DFT results

Q: What does GGA-PBEsol give for MnCo2Ni9 in I4/mmm, #139 (I4/mmm ordering, 67% unlike pairs)?
A: The enthalpy of formation is -0.02 eV/atom.

Task: estimate the GGA-PBEsol result for Ti3MoRu2 in P4/mmm, #123.
Answer: enthalpy of formation -0.53 eV/atom